Calculated properties

| crystal | space group | case | method | remark | result |
|---|---|---|---|---|---|
| amorphous 5:1:6 indium-gallium-zinc oxide | - | Zn atom (bonded to 4 O at 1.98 to 2.05 Å), no defects, quench #7 | r2SCAN with semicore states | such values missed their lab check; a learned potential made the glass; the sign means little, as η is near 1 | ⁶⁷Zn C_Q 14.2 MHz |
| dissociation of adsorbed O2 into 2 adsorbed O on Rh(111) precovered with 1.9 MeCp per nm² | - | lateral cell area: 1.57 nm² | rev-vdW-DF2 | not checked against measurements | reaction energy for separately adsorbed reactants and products -2.52 eV |
| β-Ga2O3 | - | Se replacing O (Se(O)), O site with 3 Ga ligands, mean bond length 1.91 Å, net spin moment 1 μB when the charge is +1 and 0 μB when it is 0 | r2SCAN | one charge is never the lowest (negative U); such energies were too low in their lab check | vertical PL energy, conduction band electron captured by the defect at q = +1 1.39 eV |
| bare monoclinic ZrO2(001) | - | S atom (in C2H5S; bonded to C, and to 2 Zr of the surface) of reacted EtSH (split into C2H5S (on Zr) and H (on O)), coverage 0.93 per nm² | r2SCAN ΔSCF on r2SCAN+rVV10 geometries | not checked against measurements; the surface is metastable, as it has a lower form; other products may be lower | ΔBE(S 2p3/2) vs. S bonded to H and C in EtSH(g) -2.07 eV; initial-state part of the S 2p3/2 shift (relative to S bonded to H and C in gaseous EtSH) 0.17 eV; final-state (screening) part of the S 2p3/2 shift (relative to S bonded to H and C in gaseous EtSH) -2.24 eV |
| NH2O⁻-induced Si–Si bond breaking in water at a SiF-Si vertex of the H-passivated Si10 cage mimicking Si(111) | - | associative pathway, 3 additional explicit waters, etchant concentration 1 mol/L | PBE0-D3(BJ)/SMD//B3LYP-D4 | this method missed its lab check | Gibbs free energy of activation ΔG‡ at 25 °C for the greatest climb from the reactants or any previously reached minimum 57.5 kJ mol⁻¹; log10 of the Eyring rate constant per bond (s⁻¹) at 25 °C and 1 M etchant 2.7 |
| zinc-doped Hf0.5Zr0.5O2 in the polar Pca2_1 phase, Zn on 3.12% of cation sites with compensating V_O on 1.56% of O sites | - | lattice-matched to the polar phase's (001) plane under -2% biaxial strain, own minimum-energy orientation, cation disorder from a single Zr16Hf15ZnO63 SQS | LDA | not checked against measurements | shortest pseudocubic lattice parameter 4.895 Å; length of the middle pseudocubic axis 5.086 Å; max(apc, bpc, cpc) 5.213 Å |
| clean Si0.5Ge0.5(001)-2×1, strained to the lattice of Si (−2.0%) | - | reaction Sn (adatom) + Si (top layer) → Sn (top layer) + Si (adatom) (an adatom's exchange into the top layer), 2.36 nm² cell | transition-state theory on rev-vdW-DF2//r2SCAN+rVV10 | not checked against measurements; a structure isn't fully relaxed; one random arrangement of the alloy | log10 of the rate constant in s⁻¹ at 400 °C 1.5; log10 of the rate constant in s⁻¹ at 600 °C 4.1; log10 of the rate constant in s⁻¹ at 800 °C 5.7; log10 of the rate constant in s⁻¹ at 1000 °C 6.9 |
| uncovered (111) face of palladium | - | C atom (bonded to H and 2 C, and to Pd of the surface) of intact adsorbed hexafluoroacetylacetone (enol), coverage 0.95 × 10¹⁴ cm⁻² | RPBE ΔSCF on r2SCAN+rVV10 geometries | its lab check passed, but had no case like this | C 1s core-level binding energy relative to EF (calibrated against one experimental peak) 284.29 eV |
| germanium (111) surface, fully hydrogen-terminated with one H per top Ge atom, after adsorbing 1.6 HCl per nm² | - | A = 1.25 nm² per surface cell | r2SCAN+rVV10 | a rebuilt layer, which a real surface needn't reach; from a provisional projection | mean H-Cl ICOHP for added H bonded to 1 Cl -7.66 eV; mean H-Cl bond order (ICOBI) for added H bonded to 1 Cl 0.87 |
| As substituting for Si at the coincidence interface of B20 CoSi(001) with Ti(0001) | - | one solute atom per 1.15 nm², matched at 6:15 surface cells, rotated by 0°, Ti strained by 3.4% and -0.5% | r2SCAN | not checked against measurements; an idealized interface, with no sites tried inside the Ti; the partner has distorted; r2SCAN probably overstates its magnetism; a lower structure may exist; a lower, rearranged form isn't counted; may not be fully relaxed; the host has moments that may be an artifact; the interface was relaxed in a higher electronic state; the conductor would break within itself first | free-surface segregation energy of a solute on the Ti fracture surface relative to substitution in bulk CoSi, negative if bound -1.76 eV |
| uncovered (0001) face of ruthenium | - | band of the symmetric Ru-N stretch of N bonded to C and three Ru (mixed with the motion of the slab's own bonds; one mode per cell) at the reacting site after the step NMe2* → NMe* + CH3* (earlier: NMe2 is adsorbed alone), A_cell = 1.0 nm² | PBEsol | the product may have lower forms | d_avg of the bonds involved in the stretching mode 2.005 Å |
| one additional O atom incorporated in an amorphous Ti35Al15N50 matrix | - | averaged over cells, tunneling neglected | r2SCAN + harmonic transition-state theory | not checked against measurements; the glass itself settled at a saddle, which makes this unsure; one hop may have a higher saddle; a most stable site has a host atom moved to another place, and a lower one may have been missed; leaves out a cell with no converged saddle; for H in metallic glasses such barriers are mostly above the measured ones; a learned potential made the glass; may be off by several orders of magnitude | log10 of the diffusion coefficient in m²/s at 25 °C -61.3; log10 of the diffusion coefficient in m²/s at 100 °C -50.3; log10 of the diffusion coefficient in m²/s at 400 °C -30.8 |
| gaseous RuCl3F | - | - | ωB97X-D3(BJ) | a ground state's spin is unsure | dipole moment μ 0.13 D |
| ordered Hf0.5Zr0.5O2 | Pc, no. 7 | Sr replacing Hf neighboring W replacing Hf (Sr(Hf)–W(Hf)), polar orthorhombic phase, Hf and Zr in alternate (001) planes, charge +1, spin 1/2, about C1 symmetry, nucleus: W with 7 O at 1.77 to 2.30 Å, part of the defect, 3.77 Å from the atom with the most spin | PBEsol on HSE06 geometries | this charge is never the stable one | atomic spin population (Voronoi partitioning) -0.001 electrons |
| monoclinic ordered Ga0.125Al0.875N | Cm, no. 8 | Pb replacing Al (Pb(Al)), ordered-alloy cell, site 2a, N coordination number 4, mean interatomic distance to these N atoms 1.90 Å | HSE06 | - | nearest-neighbour distance dNN of Pb (neighbour: N), charge +1 2.10 Å; displacement of Pb from the lattice site in charge state +1 0.01 Å; nearest-neighbour distance dNN of Pb (neighbour: N), charge 0 2.20 Å; displacement of Pb from the lattice site in charge state 0 0.04 Å; nearest-neighbour distance dNN of Pb (neighbour: N), charge -1 2.26 Å; displacement of Pb from the lattice site in charge state -1 0.13 Å |
| SiO2 (amorphous, OH coverage 4.1 nm⁻²) | - | reaction O-H* + (O)2Ta(NMe2)3* → (O)3Ta(NMe2)2* + HNMe2 (later ligand exchange; following O-H* + Ta(NMe2)5 → O-Ta(NMe2)4* + HNMe2 and then O-H* + O-Ta(NMe2)4* → (O)2Ta(NMe2)3* + HNMe2; the grafted Ta is bonded to two O of the surface), lateral cell size 1.45 nm² | HSE06-D3(BJ)//r2SCAN+rVV10 | not checked against measurements; one patch of a glass that a learned potential made | energy of the separated products relative to the initial state 0.53 eV; reaction energy excluding product desorption -0.16 eV; desorption energy E_des of the gaseous product 0.69 eV |
| zinc-blende ZnS | F-43m, no. 216 | Ti replacing Zn (Ti(Zn)), most favourable atomic arrangement for each defect charge | HSE06 | not checked against measurements | relaxation volume for q = +2, EF at the VBM 13.3 Å^3; ΔV_rel (q = +2, EF = EC) 33.5 Å^3; sensitivity of the defect formation energy to biaxial tensile strain in the (001) plane, charge state +2, electron chemical potential at the VBM -51 meV/%; dE_f/dε (uniaxial stress ∥ [110], tensile ε > 0, q = +2, EF = E_VBM) -26 meV/% |
| Ti5Si3 | P63/mcm | Hf on Ti's site, the lowest of the inequivalent sites, rich limits set by the pure elements or spontaneous vacancies, ignoring other compounds | RPBE on r2SCAN geometries | not checked against measurements | solution energy of Hf under Ti-rich conditions, relative to bulk Hf -0.07 eV; solution energy of Hf under Si-rich conditions, relative to bulk Hf -1.27 eV |
| metathesis reaction Hf(CH3)3F + Al(CH3)3 → Hf(CH3)4 + Al(CH3)2F in the gas phase | - | - | collision-limit rate theory on ωB97M-V//ωB97X-D3(BJ) | not checked against measurements; no saddle was found, and the real rate may be far lower | common logarithm of an upper bound on the second-order rate coefficient in cm³ molecule⁻¹ s⁻¹ at 100 °C in the infinite-pressure limit -15.4; common logarithm of an upper bound on the second-order rate coefficient in cm³ molecule⁻¹ s⁻¹ at 200 °C in the infinite-pressure limit -14.1; common logarithm of an upper bound on the second-order rate coefficient in cm³ molecule⁻¹ s⁻¹ at 300 °C in the infinite-pressure limit -13.3; common logarithm of an upper bound on the second-order rate coefficient in cm³ molecule⁻¹ s⁻¹ at 400 °C in the infinite-pressure limit -12.7 |
| amorphous gallium zinc oxide with an atomic Ga:Zn ratio of 1:1 | - | O atom (bonded to 1 Ga and 3 Zn at 1.81 to 2.28 Å), no defects, quench #6 | r2SCAN with semicore states | such values missed their lab check; a learned potential made the glass; the sign means little, as η is near 1 | ¹⁷O quadrupolar coupling constant C_Q -4.26 MHz |
| cubic Al3Sc | Pm-3m, no. 221 | freestanding (110) thin film (t = 1.3 nm), 9 atomic layers, Al-terminated on both sides, ordered O adlayer of 4.2 atoms/nm² on the top surface | r2SCAN | not checked against measurements | oxygen adsorption energy ΔE_ads per adatom (referenced to ½ O2, negative if favorable, without zero-point correction) -4.40 eV |
| amorphous In-Ga oxide (In:Ga = 2:1) | - | O atom (bonded to 1 In and 2 Ga at 1.86 to 2.10 Å), defect-free, quenched sample 7 | r2SCAN with semicore states | such values missed their lab check; a learned potential made the glass | ¹⁷O quadrupolar coupling constant C_Q 4.38 MHz |
| interstitial H near the interface of amorphous HfO2 on amorphous Al2O3 | - | 1.1 Å into the amorphous Al2O3 from interface 1, bonded to 1 O at charge +1, bonded to 1 Al + 1 Hf at charge -1, Fermi level at the VBM of amorphous HfO2, against H2 molecules | HSE06 | one site in one model; its depth differs with its charge; not checked against measurements | E_f (q = +1) -2.97 eV |
| hydroxylated α-Al2O3(0001), with 15.3 bridging OH per nm² | - | band of the symmetric Al-O stretch of O bonded to three Al (mixed with the rock of CH3 bonded to Al; one mode per cell) at the reacting site after the step O-SiMe3* + AlMe3 → O-AlMe2* + SiMe4 (earlier: SiMe3(NMe2) binds at O-H and loses NMe2 as HNMe2), 1.4 nm² cell | r2SCAN+rVV10 | the product may have lower forms | d_avg of the bonds involved in the stretching mode 1.804 Å; longitudinal Cartesian force constant between the bonded atoms 11.0 eV/Å² |